Relaxed structures from a DFT study of Si(CH3)3(OC(CH3)(CHC(CH3)(O))) adsorbed on Pt(111)

They can include metastable forms and reference structures, such as a clean host or a free molecule. Learned potentials proposed many of the starting structures, and made any amorphous part.

A slab (C8H16O2Pt100Si), relaxed in rev-vdW-DF2 with the first 50 atoms held:
127
Lattice="13.9799 0 0 -6.99 12.107 0 0 0 27.5" pbc="T T F"
Pt 0 0 6
Pt 2.796 0 6
Pt 5.592 0 6
Pt 8.388 0 6
Pt 11.184 0 6
Pt -1.398 2.421 6
Pt 1.398 2.421 6
Pt 4.194 2.421 6
Pt 6.99 2.421 6
Pt 9.786 2.421 6
Pt -2.796 4.843 6
Pt 0 4.843 6
Pt 2.796 4.843 6
Pt 5.592 4.843 6
Pt 8.388 4.843 6
Pt -4.194 7.264 6
Pt -1.398 7.264 6
Pt 1.398 7.264 6
Pt 4.194 7.264 6
Pt 6.99 7.264 6
Pt -5.592 9.686 6
Pt -2.796 9.686 6
Pt 0 9.686 6
Pt 2.796 9.686 6
Pt 5.592 9.686 6
Pt 0 1.614 8.283
Pt 2.796 1.614 8.283
Pt 5.592 1.614 8.283
Pt 8.388 1.614 8.283
Pt 11.184 1.614 8.283
Pt -1.398 4.036 8.283
Pt 1.398 4.036 8.283
Pt 4.194 4.036 8.283
Pt 6.99 4.036 8.283
Pt 9.786 4.036 8.283
Pt -2.796 6.457 8.283
Pt 0 6.457 8.283
Pt 2.796 6.457 8.283
Pt 5.592 6.457 8.283
Pt 8.388 6.457 8.283
Pt -4.194 8.878 8.283
Pt -1.398 8.878 8.283
Pt 1.398 8.878 8.283
Pt 4.194 8.878 8.283
Pt 6.99 8.878 8.283
Pt -5.592 11.3 8.283
Pt -2.796 11.3 8.283
Pt 0 11.3 8.283
Pt 2.796 11.3 8.283
Pt 5.592 11.3 8.283
Pt 1.406 0.8 10.524
Pt 9.788 0.805 10.523
Pt 12.587 0.812 10.537
Pt 0 3.224 10.539
Pt 2.805 3.212 10.538
Pt 5.596 3.216 10.545
Pt 8.387 3.214 10.539
Pt 11.186 3.228 10.539
Pt 1.399 5.637 10.534
Pt 4.2 5.637 10.541
Pt 6.998 5.639 10.541
Pt -1.394 5.657 10.532
Pt 9.796 5.653 10.538
Pt 2.807 8.057 10.538
Pt 5.599 8.064 10.539
Pt 8.394 8.065 10.538
Pt 1.401 10.482 10.543
Pt 4.208 10.496 10.529
Pt 6.999 10.491 10.532
Pt 4.217 0.784 10.574
Pt 6.962 0.78 10.582
Pt -2.788 8.099 10.588
Pt 0.008 8.089 10.581
Pt -4.174 10.479 10.562
Pt -1.393 10.476 10.594
Pt 2.75 0.018 12.799
Pt 8.432 0.023 12.788
Pt -1.396 2.415 12.839
Pt 1.394 2.42 12.834
Pt 4.196 2.411 12.842
Pt 6.998 2.415 12.84
Pt 9.797 2.422 12.837
Pt 0.006 4.82 12.835
Pt 2.809 4.82 12.833
Pt 5.603 4.822 12.837
Pt 8.395 4.829 12.833
Pt 11.188 4.827 12.833
Pt -1.402 7.22 12.834
Pt 1.433 7.208 12.832
Pt 4.216 7.237 12.838
Pt 6.996 7.244 12.835
Pt 9.784 7.25 12.838
Pt 2.852 9.664 12.801
Pt 5.604 9.67 12.831
Pt 8.365 9.672 12.821
Pt 4.21 12.103 12.83
Pt 6.977 12.102 12.83
Pt 0.053 9.608 12.894
Pt -2.832 9.681 13.031
Pt -1.404 12.055 12.983
O 0.398 10.114 14.972
C -1.633 11.389 14.982
C -2.608 10.195 15.082
H 9.679 6.98 15.284
H -4.316 11.536 15.259
C -0.268 11.071 15.439
H 4.942 0.159 15.501
H -1.221 6.144 15.45
H -4.699 9.829 15.588
O -2.032 9.109 15.694
C -3.932 10.606 15.712
H 7.263 0.839 16.29
C 9.805 7.159 16.371
C -1.142 6.582 16.461
H -0.142 7.033 16.549
C 0.331 11.876 16.549
H 8.981 7.806 16.704
Si -2.477 7.851 16.736
H 1.374 11.587 16.721
H -3.769 10.785 16.791
H 9.691 6.181 16.868
H -1.218 5.759 17.188
H -0.26 11.732 17.469
C -2.398 8.541 18.48
H -1.412 8.986 18.682
H -3.167 9.306 18.66
H -2.556 7.734 19.212

A slab (C8H16O2Pt100Si), relaxed in rev-vdW-DF2 with the first 50 atoms held:
127
Lattice="13.9799 0 0 -6.99 12.107 0 0 0 27.5" pbc="T T F"
Pt 0 0 6
Pt 2.796 0 6
Pt 5.592 0 6
Pt 8.388 0 6
Pt 11.184 0 6
Pt -1.398 2.421 6
Pt 1.398 2.421 6
Pt 4.194 2.421 6
Pt 6.99 2.421 6
Pt 9.786 2.421 6
Pt -2.796 4.843 6
Pt 0 4.843 6
Pt 2.796 4.843 6
Pt 5.592 4.843 6
Pt 8.388 4.843 6
Pt -4.194 7.264 6
Pt -1.398 7.264 6
Pt 1.398 7.264 6
Pt 4.194 7.264 6
Pt 6.99 7.264 6
Pt -5.592 9.686 6
Pt -2.796 9.686 6
Pt 0 9.686 6
Pt 2.796 9.686 6
Pt 5.592 9.686 6
Pt 0 1.614 8.283
Pt 2.796 1.614 8.283
Pt 5.592 1.614 8.283
Pt 8.388 1.614 8.283
Pt 11.184 1.614 8.283
Pt -1.398 4.036 8.283
Pt 1.398 4.036 8.283
Pt 4.194 4.036 8.283
Pt 6.99 4.036 8.283
Pt 9.786 4.036 8.283
Pt -2.796 6.457 8.283
Pt 0 6.457 8.283
Pt 2.796 6.457 8.283
Pt 5.592 6.457 8.283
Pt 8.388 6.457 8.283
Pt -4.194 8.878 8.283
Pt -1.398 8.878 8.283
Pt 1.398 8.878 8.283
Pt 4.194 8.878 8.283
Pt 6.99 8.878 8.283
Pt -5.592 11.3 8.283
Pt -2.796 11.3 8.283
Pt 0 11.3 8.283
Pt 2.796 11.3 8.283
Pt 5.592 11.3 8.283
Pt 1.407 0.802 10.532
Pt 4.208 0.809 10.537
Pt 7.008 0.798 10.531
Pt 9.802 0.799 10.539
Pt 12.591 0.798 10.54
Pt 0.011 3.218 10.534
Pt 2.811 3.226 10.541
Pt 5.612 3.226 10.541
Pt 8.41 3.229 10.537
Pt 11.198 3.222 10.529
Pt 1.419 5.644 10.54
Pt 7.009 5.649 10.543
Pt -1.382 5.652 10.548
Pt 4.212 5.65 10.541
Pt 2.809 8.073 10.532
Pt 5.617 8.07 10.538
Pt 1.4 10.482 10.526
Pt 4.21 10.49 10.538
Pt 7.008 10.488 10.529
Pt 9.807 5.668 10.559
Pt -0.019 8.044 10.599
Pt -2.79 8.083 10.579
Pt 8.42 8.062 10.566
Pt -4.17 10.486 10.572
Pt -1.422 10.472 10.603
Pt 0.017 0.003 12.84
Pt 2.804 0.033 12.82
Pt 5.647 0.047 12.818
Pt 8.428 0.005 12.838
Pt -1.366 2.4 12.837
Pt 1.429 2.419 12.834
Pt 4.228 2.431 12.839
Pt 7.027 2.43 12.836
Pt 9.814 2.404 12.837
Pt 0.055 4.807 12.819
Pt 2.842 4.835 12.84
Pt 5.629 4.842 12.837
Pt 8.417 4.828 12.831
Pt 11.215 4.782 12.802
Pt 1.482 7.254 12.832
Pt 4.242 7.259 12.834
Pt 7.023 7.258 12.844
Pt 0.084 9.706 12.822
Pt 2.846 9.686 12.833
Pt 5.615 9.682 12.838
Pt 8.37 9.702 12.807
Pt 4.223 12.1 12.843
Pt -4.146 7.234 12.937
Pt -1.305 7.248 12.895
Pt -2.751 9.747 13.027
O -2.02 6.966 14.827
C -3.248 7.478 14.947
C -3.381 8.968 14.954
H -4.4 9.318 15.158
H 1.89 8.782 15.419
C -2.359 9.89 15.373
H 0.942 11.78 15.435
H -3.748 11.538 15.545
H -2.03 12.01 15.613
H 9.864 5.662 15.718
O -1.142 9.445 15.654
C 9.857 6.737 15.94
H 8.822 7.105 15.92
C -2.756 11.238 15.908
H 0.982 7.575 16.362
C 1.413 8.587 16.395
C 0.712 11.599 16.502
H 6.989 0.261 16.833
Si 0.105 9.854 16.762
H -3.708 6.889 16.953
H -2.779 11.185 17.012
H 1.649 11.744 17.065
H 2.201 8.607 17.164
C -0.622 9.606 18.47
H -1.056 8.599 18.566
H -1.398 10.344 18.719
H 0.173 9.699 19.227

A slab (C8H16O2Pt100Si), relaxed in rev-vdW-DF2 with the first 50 atoms held:
127
Lattice="13.9799 0 0 -6.99 12.107 0 0 0 27.5" pbc="T T F"
Pt 0 0 6
Pt 2.796 0 6
Pt 5.592 0 6
Pt 8.388 0 6
Pt 11.184 0 6
Pt -1.398 2.421 6
Pt 1.398 2.421 6
Pt 4.194 2.421 6
Pt 6.99 2.421 6
Pt 9.786 2.421 6
Pt -2.796 4.843 6
Pt 0 4.843 6
Pt 2.796 4.843 6
Pt 5.592 4.843 6
Pt 8.388 4.843 6
Pt -4.194 7.264 6
Pt -1.398 7.264 6
Pt 1.398 7.264 6
Pt 4.194 7.264 6
Pt 6.99 7.264 6
Pt -5.592 9.686 6
Pt -2.796 9.686 6
Pt 0 9.686 6
Pt 2.796 9.686 6
Pt 5.592 9.686 6
Pt 0 1.614 8.283
Pt 2.796 1.614 8.283
Pt 5.592 1.614 8.283
Pt 8.388 1.614 8.283
Pt 11.184 1.614 8.283
Pt -1.398 4.036 8.283
Pt 1.398 4.036 8.283
Pt 4.194 4.036 8.283
Pt 6.99 4.036 8.283
Pt 9.786 4.036 8.283
Pt -2.796 6.457 8.283
Pt 0 6.457 8.283
Pt 2.796 6.457 8.283
Pt 5.592 6.457 8.283
Pt 8.388 6.457 8.283
Pt -4.194 8.878 8.283
Pt -1.398 8.878 8.283
Pt 1.398 8.878 8.283
Pt 4.194 8.878 8.283
Pt 6.99 8.878 8.283
Pt -5.592 11.3 8.283
Pt -2.796 11.3 8.283
Pt 0 11.3 8.283
Pt 2.796 11.3 8.283
Pt 5.592 11.3 8.283
Pt 1.402 0.809 10.53
Pt 4.198 0.819 10.523
Pt 12.585 0.807 10.54
Pt -0.006 3.227 10.541
Pt 2.788 3.236 10.533
Pt 5.603 3.242 10.531
Pt 8.411 3.237 10.536
Pt 11.191 3.227 10.539
Pt 1.403 5.646 10.534
Pt -1.388 5.657 10.529
Pt 4.204 5.652 10.54
Pt 7.009 5.659 10.541
Pt 9.806 5.668 10.541
Pt 2.813 8.067 10.534
Pt 5.61 8.078 10.542
Pt 8.409 8.082 10.545
Pt 4.209 10.499 10.534
Pt 7.019 10.497 10.541
Pt 6.997 0.807 10.56
Pt 9.769 0.791 10.584
Pt -2.776 8.101 10.577
Pt 0.019 8.077 10.551
Pt -4.15 10.485 10.585
Pt -1.383 10.493 10.563
Pt 1.392 10.487 10.576
Pt 0.017 0.009 12.841
Pt 2.774 0.034 12.817
Pt 11.222 0.004 12.844
Pt 5.578 0.099 12.801
Pt -1.386 2.424 12.842
Pt 1.399 2.437 12.84
Pt 9.816 2.448 12.844
Pt 4.189 2.479 12.809
Pt 7.022 2.48 12.813
Pt -2.774 4.85 12.834
Pt 0.023 4.834 12.836
Pt 2.819 4.854 12.837
Pt 5.622 4.877 12.834
Pt 8.42 4.868 12.836
Pt -1.375 7.224 12.814
Pt 1.447 7.232 12.829
Pt -4.157 7.287 12.84
Pt 4.238 7.267 12.838
Pt 7.033 7.285 12.838
Pt 2.874 9.67 12.804
Pt 5.639 9.693 12.838
Pt 8.413 0.019 12.912
Pt 0.048 9.631 12.898
Pt -5.553 9.7 12.851
Pt -2.718 9.753 13.021
C -0.561 9.671 14.943
C -1.975 10.184 14.994
O -2.018 11.573 15.147
O 0.815 11.685 15.077
H 4.64 2.594 15.273
H -0.51 8.634 15.299
C 0.653 10.443 15.287
H 6.315 2.111 15.673
H -2.857 8.339 15.697
H 1.732 8.621 15.814
H -3.938 9.749 15.807
H 2.718 10.128 15.802
C -2.9 9.413 15.924
H 2.289 0.651 15.961
C 1.734 9.698 16.031
C 5.281 2.141 16.054
Si 4.687 0.445 16.526
C 2.853 0.448 16.887
H 5.253 2.811 16.93
H -2.591 9.557 16.975
H 1.545 9.831 17.112
H -4.499 11.605 17.306
H 2.612 1.248 17.605
H -0.2 11.971 17.701
C -1.269 11.914 17.955
H -1.503 10.886 18.265
H 5.553 0.457 18.828
